Computed values

Calculations on rhombohedral MgO4RbSnTl [No. 161] with HSE06 yield a calculated E_g (direct) of 4.02 eV, a density of 5.61 g cm⁻³ and a formation energy with respect to competing phases of 67 meV per atom.
Calculations on hexagonal EuBe3O4 (europium beryllium oxide) [No. 190] with r2SCAN yield an elastic shear modulus of 87 GPa and a Young's modulus E of 219 GPa.
With r2SCAN+rVV10, we obtain for orthorhombic In2TiO5 (indium titanate) [No. 63] an elastic shear modulus of 54 GPa and a Young's modulus E of 147 GPa.
Calculations on rhombohedral NiPtO3 (nickel platinum oxide) [No. 148] with r2SCAN+U yield a density of 9.47 g cm⁻³ and a formation energy with respect to competing phases of 10 meV per atom.
With r2SCAN, we obtain for orthorhombic Al2B2BaO7 [No. 63] a formation energy from the elements of -3.01 eV/atom.
With r2SCAN+U+rVV10, we obtain for a (110) slab of orthorhombic Cu3PO4 (cuprous phosphate) [No. 31] a surface formation energy of 0.68 J m-2.
With the study of a defect in HSE06 (with r2SCAN+rVV10's lattice and size correction), we obtain for the H interstitial (H_i) in tetragonal CuCd2AlTe4 (copper cadmium aluminum telluride) [No. 82] an E_C − E_D (HSE06) of 0.91 eV, an E_A − E_VBM of the defect (HSE06) of 0.90 eV, a HSE06 ionization energy of the deepest defect level, measured from the nearer band edge of 0.90 eV and an E_f(H_i⁺, E_F = E_VBM) from HSE06 referenced to H2(g) of 1.15 eV.
Calculations on tetragonal AsInS4 [No. 82] with HSE06+D3 yield a magnetic moment of 0.00 μB per atom.